DFT results

crystal  space group  case  method  remark  result
Cu₂CdSnO₄ (copper cadmium tin oxide)  I4mm  -  LDA+U  -  density of states within about 0.2 eV of the Fermi level 0.395 states/eV per atom
FeCoNi₂B₄ (iron cobalt nickel boride)  Pmm2  -  PET-OMat-S (machine-learned potential)  -  formation energy -0.30 eV/atom
K₂TaBiO₆ (potassium tantalum bismuth oxide)  Fm-3m  -  r2SCAN  -  formation energy -2.07 eV/atom
NiSnBr₆ (nickel tin bromide)  R3  -  LDA  doubtful  hole mass (harmonic mean over directions) 2.531 m_e
germanium disulphide  -  sheet, εyy = +3%, other strain components zero, y in-plane and ⊥ shortest lattice vector  PBEsol  -  calculated band gap 1.10 eV
Hf₅Nb₂N₇ (hafnium niobium nitride)  C2/m  in the unit cell of Ti₅Nb₂N₇  PBE  -  density of states within about 0.4 eV of the Fermi level 0.263 states/eV per atom
LaNdBi2  R-3m  -  PBE  -  formation energy -0.99 eV/atom
LiBSiO4  I-4  -  PBEsol  -  lowest optical phonon at the zone centre (negative if imaginary) 259.9 cm⁻¹; mean electronic relative permittivity 2.756; long-wavelength refractive index (mean over directions) 1.660; birefringence (extraordinary less ordinary index) 0.012